We ran HSE06 on a (11-20)-oriented In<sub>5</sub>N<sub>4</sub>P surface [R3m] (3.6 Å film) and found that its electron affinity is 3.80 eV.
We ran HSE06 on a (010)-oriented surface of cesium sodium fluoride (CsNa<sub>2</sub>F<sub>3</sub>) [Immm] (9.1 Å film) and found that its electron affinity is 0.75 eV.
We ran HSE06 on a (11-20)-oriented surface of cesium rhenium chloride (CsReCl<sub>6</sub>) [R-3] (4.7 Å film) and found that its electron affinity is 5.99 eV.
When a freestanding sheet of gallium aluminum telluride (GaAl<sub>2</sub>Te<sub>3</sub>) [C2/m] (2 layers) is calculated with LDA, the electron affinity is 3.39 eV.
We ran PBEsol on a (100)-oriented Ba<sub>2</sub>CdB<sub>2</sub>O<sub>6</sub> surface [C2/m] (8.5 Å film) and found that its electron affinity is 1.56 eV.
We ran HISS on the (100) surface of Al6P5Sb [C2] (5.9 Å film) and found that its electron affinity is 4.93 eV.
When the (100) surface of Sc2Se3 [P21/m] (13.0 Å film) is calculated with LDA, the electron affinity is 5.72 eV.
We ran HISS on a (11-20)-oriented CdZn<sub>3</sub>Se<sub>3</sub>Te surface [P3m1] (4.1 Å film) and found that its electron affinity is 2.97 eV.
When the (100) surface of GeSc2Te4 [I-4m2] (5.8 Å film) is calculated with PBEsol, the electron affinity is 4.28 eV.
We ran TM on a (11-20)-oriented surface of sodium yttrium thallium chloride (NaYTl<sub>2</sub>Cl<sub>6</sub>) [R-3] (11.3 Å film) and found that its electron affinity is 3.08 eV.
We ran HSEsol on a freestanding sheet of nickel oxide (NiO<sub>2</sub>) [P6<sub>3</sub>mc] (1 layer) and found that its electron affinity is 6.80 eV.
We ran PBEsol on the (100) surface of Cs2PdH4 [P42/mnm] (6.1 Å film) and found that its electron affinity is 1.14 eV.
We ran LDA on a sheet of GaSF [Pnnm] (4 layers) and found that its electron affinity is 5.47 eV.
When a (10-10)-oriented surface of cadmium zinc selenide (Cd<sub>2</sub>ZnSe<sub>3</sub>) [P31m] (18.8 Å film) is calculated with WC, the electron affinity is 4.39 eV.
We ran r2SCAN on a (010)-oriented SrHOBr surface [C2/m] (8.5 Å film) and found that its electron affinity is 1.42 eV.
We ran PBEsol on a (11-20)-oriented surface of magnesium cadmium mercury telluride (MgCdHg<sub>2</sub>Te<sub>4</sub>) [R3m] (9.2 Å film) and found that its electron affinity is 4.07 eV.
When a (100)-oriented surface of rubidium potassium magnesium hydride (RbKMgH<sub>4</sub>) [I4mm] (10.1 Å film) is calculated with HSE06, the electron affinity is 0.82 eV.
When a (11-20)-oriented surface of indium aluminum oxide (InAlO<sub>3</sub>) [R3c] (5.1 Å film) is calculated with HSE06, the electron affinity is 4.13 eV.
We ran LAK on a sheet of In2S2Se and found that its electron affinity is 5.74 eV.
When a sheet of CaPb2Br6 [C2/m] (2 layers) is calculated with MS1, the electron affinity is 3.49 eV.
When a sheet of In2SiS2Se [P-1] (1 layer) is calculated with HISS, the electron affinity is 2.74 eV.
We ran r2SCAN+D3(BJ) on a freestanding sheet of VSn<sub>3</sub>SSe<sub>7</sub> [Pm] (2 layers) and found that its electron affinity is 5.88 eV.
We ran r2SCAN-L on the (110) surface of Sr4CaO5 [I4/m] (22.6 Å film) and found that its electron affinity is 0.94 eV.
We ran BEEF-vdW on the (010) surface of Sn6S2SeTe3 [C2/m] (12.9 Å film) and found that its electron affinity is 3.98 eV.